Calculated properties

Hf₅Bi₄ (space group I4/m, No. 87), under biaxial strain of +1.6% in the (001) plane by HSE06 => DOS near EF (about ±0.2 eV) 0.655 states/eV per atom, average of the two in-plane principal stresses (tension taken as positive) 1.855 GPa
NiPtPd₄Au₂ (space group I4/mmm, No. 139) by r2SCAN => DOS near EF (about ±0.2 eV) 0.916 states/eV per atom, spin polarisation of the electronic states near the Fermi level -42.79 %, highest spin moment of any atom 1.127 Bohr magnetons
MgAu₂CoC (space group P4/mmm, No. 123) by LDA+SOC => DOS near EF (about ±0.2 eV) 0.677 states/eV per atom, highest spin moment of any atom 0.711 Bohr magnetons, maximum absolute local orbital moment 0.065 Bohr magnetons
Ir₃RuCu₂ (space group P4mm, No. 99), cell parameters taken from Ir₃NiCu₂ by BEEF-vdW => DOS near EF (about ±0.2 eV) 0.853 states/eV per atom
La₂AgAuGa₄ (space group Amm2, No. 38) by PBEsol => DOS near EF (about ±0.2 eV) 0.361 states/eV per atom, Hill shear modulus 45.40 GPa, Young's modulus E in the Hill approximation 115.6 GPa, isotropic Poisson ratio (VRH) 0.273, polycrystalline longitudinal sound velocity 4.074 km/s, transverse wave speed cT in a polycrystalline solid 2.277 km/s
Fe₅Pt₄Pd (space group Pmmm, No. 47), under an applied pressure of 4 GPa by r2SCAN-L => DOS near EF (about ±0.2 eV) 0.579 states/eV per atom, spin polarisation of the electronic states near the Fermi level -43.14 %, highest spin moment of any atom 2.936 Bohr magnetons
AuSbSn (space group R3̄m, No. 166), cell parameters taken from CuSbSn by r2SCAN => DOS near EF (about ±0.2 eV) 0.242 states/eV per atom
palladium monoselenide (space group R3̄m, No. 166), cell parameters taken from PtSe by SCAN => DOS near EF (about ±0.2 eV) 0.528 states/eV per atom, average electron speed at the Fermi level 6.573 10⁵ m/s
Ta₄AuC₂As (space group P6̄m2, No. 187) by PBEsol => DOS near EF (about ±0.2 eV) 0.386 states/eV per atom
HfNb3N2 (space group P4mm), on the lattice of HfW3N2 by PBEsol => DOS near EF (about ±0.2 eV) 0.595 states/eV per atom, Hill shear modulus 130.1 GPa, Young's modulus E in the Hill approximation 342.6 GPa, elastic stiffness coefficient c11 484.8 GPa, elastic stiffness coefficient c12 227.8 GPa, elastic stiffness coefficient c13 218.2 GPa
MoRu₅ (space group Cmmm, No. 65) by SOGGA => DOS near EF (about ±0.2 eV) 1.072 states/eV per atom
Au₄Ge (space group I4/m, No. 87) by AM05 => DOS near EF (about ±0.2 eV) 0.332 states/eV per atom
Ru₂Pd₃Pt₃ (space group C222, No. 21) by PBEsol => DOS near EF (about ±0.2 eV) 1.341 states/eV per atom, Hill shear modulus 114.7 GPa, Young's modulus E in the Hill approximation 301.9 GPa, isotropic Poisson ratio (VRH) 0.316, polycrystalline longitudinal sound velocity 5.163 km/s, transverse wave speed cT in a polycrystalline solid 2.677 km/s
Ti₂Mo₂C₃N (space group R3̄m, No. 166) by WC => DOS near EF (about ±0.2 eV) 0.329 states/eV per atom
Cu2InSn (space group Pmc21) by LDA (remark: doubtful) => DOS near EF (about ±0.2 eV) 0.347 states/eV per atom
CoCu₂Al₄ (space group C2/m, No. 12), under biaxial strain of +1% in the (001) plane by r2SCAN => DOS near EF (about ±0.2 eV) 0.468 states/eV per atom, energy relative to the unstrained structure 1.589 meV/atom, average of the two in-plane principal stresses (tension taken as positive) 1.708 GPa